Simulation summary

formula & space group & case & method & result \\
\hline
Cu$_2$AuIn & P4/mmm & - & SCAN+rVV10 & calculated bandgap 0.0 eV \\
VSb$_3$S$_8$ & R-3m & keeping the VSb$_3$Se$_8$ lattice & PBEsol+DMFT & calculated bandgap 0.0 eV \\
Sn2SSe3 & P3m1 & on the lattice of Mo2SSe3 & DFT-LDA & D(E) averaged from about 0.2 eV below to about 0.2 eV above E$_F$ 0.532 states/eV per atom \\
Ba2SrIn2As4 & C2/m & - & r2SCAN meta-GGA & volume per atom 30 Å^3/atom \\
KCNSe & Pbcm & - & SevenNet-0 (machine-learned potential) & volume per atom 24 Å^3/atom \\
IrB & P-6m2 & - & WC & D(E) averaged from about 0.2 eV below to about 0.2 eV above E$_F$ 0.406 states/eV per atom; mean Fermi speed 4.411 10⁵ m/s \\
Cu$_2$YMnSe$_4$ & I-42m & - & DFT (PBEsol) & D(E) averaged from about 0.2 eV below to about 0.2 eV above E$_F$ 0.515 states/eV per atom; degree of spin polarisation around E$_F$ 99.17 %; maximum local spin moment 3.638 μ_B \\
AgHg5Cu & I4mm & - & EV93 & D(E) averaged from about 0.2 eV below to about 0.2 eV above E$_F$ 0.322 states/eV per atom \\
BSe & F-43m & - & rev-vdW-DF2 & enthalpy of formation 0.9 eV per atom \\
BaSr$_2$Sc$_4$O$_9$ & R-3m & - & DFT (PBEsol) & bulk modulus K 128 GPa \\
VI$_3$ & - & two-dimensional crystal & r2SCAN meta-GGA & total magnetic moment per atom 0.5 μB/atom \\
ScNbRuIn & P4mm & +1.6% strain applied along the [100] axis & LAK & D(E) averaged from about 0.2 eV below to about 0.2 eV above E$_F$ 0.717 states/eV per atom; mean Fermi speed 2.660 10⁵ m/s \\